First-principles data

crystal	space group	system	functional	remark	result
Ti₂AlC	P6₃/mmc, no. 194	Mn+1AXn (MAX) phase, pulled along [0001], remaining stress components fully relaxed	DFT (r2SCAN)	-	relative change in volume ΔV/V0 under 15% tensile strain 10.7 %; relative change in volume ΔV/V0 under 17.5% tensile strain 12.7 %; relative change in volume ΔV/V0 under 20% tensile strain 14.8 %; relative change in volume ΔV/V0 under 22.5% tensile strain 16.9 %; relative change in volume ΔV/V0 under 25% tensile strain 19.1 %; relative change in volume ΔV/V0 under 27.5% tensile strain 21.3 %
initially bare ZrN(100), after adsorbing 1.2 O per nm²	-	reaction H2O(g) → O(surface) + H2(g), 0.84 nm² cell	r²SCAN+rVV10	not checked against measurements; a rebuilt layer, which a real surface needn't reach	average reaction energy from zero to this coverage -1.15 eV
a-Al₂O₃ on a-InGaZn₄O₇	-	interstitial O (charge 0; 2.5 Å into the amorphous InGaZn4O7 from the interface; nearest its centre are O at 0.0 Å, In at 2.1 Å and In at 2.1 Å) in a stack	PBEsol on HSE06 geometries	atoms' shifts narrowly missed their lab check; one small model of the interface; includes a wider rearrangement of the stack; atoms move off their sites	defect-induced chemical shift of the oxygen 1s binding energy (initial state, one atom, higher-valued of 2 environments at 2.8 Å from the defect centre) 0.06 eV; initial-state contribution to the defect-induced Zn 2p binding-energy shift of an atom 2.8 Å from the defect's center 0.07 eV; initial-state contribution to the defect-induced O 1s binding-energy shift of an atom 3.1 Å from the defect's center 0.15 eV; initial-state contribution to the defect-induced O 1s binding-energy shift of an atom 3.2 Å from the defect's center 0.15 eV; initial-state contribution to the defect-induced Zn 2p binding-energy shift of an atom 3.3 Å from the defect's center 0.04 eV; initial-state contribution to the defect-induced O 1s binding-energy shift of an atom 3.4 Å from the defect's center -0.01 eV
amorphous indium-zinc oxide (5:1 In:Zn)	-	O atom (of those within 4 Å) whose 1s level changes most at an O vacancy holding one H (charge -1; with two electrons trapped on metals)	r²SCAN ΔSCF	not checked against measurements; a learned potential made the glass; without the cell's charged background, about 0.2 eV higher per unit of positive charge; most sites may ionize in a larger cell; some sites aren't minima in HSE06; most sites are probably less stable than at charge +1	O 1s BE shift vs. the defect-free film's O mean (average of 13 sites) -0.34 eV; lowest of 13 site-resolved oxygen 1s binding-energy shifts, with the oxygen mean in the defect-free film taken as zero -0.93 eV; O 1s core-level binding energy shift relative to the O average in the defect-free film (maximum over 13 sites) 0.11 eV; site-averaged O 1s CLS in 3-fold indium coordination (4 sites, site BE minus mean O BE in the defect-free film) -0.48 eV; site-averaged O 1s CLS in 4-fold indium coordination (7 sites, site BE minus mean O BE in the defect-free film) -0.18 eV
amorphous gallium-zinc oxide (1:2 Ga:Zn)	-	O atom (bonded to 1 Ga and 3 Zn; 3.99 Å from the defect) at an O vacancy with one H 2.6 Å away (charge -1; as H on metal; the missing O was bonded to 4 Zn; the metals nearest to the vacant site are Zn at 1.5 Å, Zn at 1.6 Å, Zn at 1.8 Å, Zn at 2.1 Å and Zn at 3.5 Å)	DFT (r2SCAN)	such values missed their lab check; a learned potential made the glass; metals trap two of the electrons, and in HSE06 such forms are almost never as stable as charge +1	electric quadrupole coupling constant C_Q of the O-17 nucleus -2.42 MHz; η (EFG) 0.65
[Fe(C₄H₄O₆)(OH)(H₂O)₃]− in water	-	distorted trigonal bipyramidal, quintet, ligand bound by 1 carboxyl O, protonated at alcohol O ×2; ligand, in any protonation state: L-tartrate	ωB97M-V/SMD//B3LYP-D4 with no outer waters	-	HOMO energy level (E_HOMO) -8.200 eV; energy of the lowest unoccupied molecular orbital (which may be diffuse) 0.748 eV; Gibbs energy of solvation in a continuum solvent -299.2 kJ/mol; dipole moment in the center-of-mass frame 3.19 D
pseudomorphic Al₀.₂₅Ga₀.₇₅N layer on a GaN(0001) substrate	-	N vacancy with added O (charge +1; 1.6 Å into the GaN from the interface at the Ga face (0001) of GaN; nearest its centre are O at 0.0 Å, Ga at 2.0 Å and Ga at 2.0 Å) in a stack	PBEsol on HSE06 geometries	atoms' shifts narrowly missed their lab check; one small model of the interface; the alloy is an ordered stand-in	mean defect-induced chemical shift of the gallium 2p binding energy (initial state, 4 atoms at 2.0 Å from the defect centre) 0.77 eV; mean defect-induced chemical shift of the nitrogen 1s binding energy (initial state, 12 atoms at 3.2 Å from the defect centre) 0.43 eV
AlN	-	interstitial N (Nᵢ), total magnetization (μB): 2 for q = +1, 1 for q = 0	HSE06 + one-dimensional multiphonon theory	from an extrapolated curve; other routes probably dominate; such values missed their lab check badly, and real capture can be far faster	direct non-radiative multiphonon capture cross-section for electrons at 300 K, defect initially in charge state +1 1.1e-22 cm²; direct non-radiative multiphonon capture cross-section for electrons at 150 K, defect initially in charge state +1 2.9e-23 cm²; direct non-radiative multiphonon capture cross-section for electrons at 450 K, defect initially in charge state +1 9.6e-22 cm²; electron trapping coefficient at 300 K via direct multiphonon emission, trap charge state +1 prior to capture 2.4e-15 cm³/s; Eσ for electron capture near 300 K, initial charge state q = +1 0.10 eV
aqueous-phase ligand substitution [Sr(H₂O)₉]²⁺ + C₄H₄O₆²⁻ → [Sr(C₄H₄O₆)(H₂O)₆] + 3 H₂O	-	ligand, in any protonation state: L-tartrate	r²SCAN-D4/SMD//B3LYP-D4 with 12 explicit outer waters	the same calculation in ωB97M-V/SMD missed its lab check; the method's mean absolute error on like measurements is 2.9 log units	log K for binding at 25 °C 2.2
HfO2	Pca21	Al on Hf's site next to interstitial H, charge -1, spin 1/2, about C1 symmetry, nucleus: Al with 6 O at 1.87 to 2.04 Å, part of the defect, 3.9 Å from the atom with the most spin	hybrid DFT (HSE06)	this charge is never the stable one; the electron may be partly the host's own; the isotropic part lacks core polarization	a_iso(²⁷Al) 1.23 MHz; axial part b of the aluminum-27 hyperfine interaction (A∥ = A_iso + 2b) 0.35 MHz
ZnO	-	Ru substitutional on Zn (Ru_Zn), total magnetic moment 0 μB for q = +2 and 1 μB for q = +1, metastable configuration at q = +1	hybrid DFT (HSE06)	-	(+2/+1) charge transition level above the VBM 1.82 eV; (+2/+1) charge transition level below the CBM 0.72 eV
zinc blende SiGe	-	Ag substitutional on Si (Ag_Si), an ordered alloy, charge 0, spin 1/2, about Cs symmetry, nucleus: Si with 4 Ge at 2.37 to 2.41 Å, 2.37 Å from the atom with the most spin, mean of 2 alike	hybrid DFT (HSE06)	not the lowest state that a search found; not HSE06's ground state; may be spin-contaminated; sensitive to the k-mesh; rough, as it's sensitive to the k-mesh; the isotropic part lacks core polarization	²⁹Si HFC Axx (principal value of smallest magnitude) -1.52 MHz; ²⁹Si A-tensor principal component of second-largest magnitude -2.73 MHz; ²⁹Si HF tensor principal value Aii (largest in magnitude) -14.6 MHz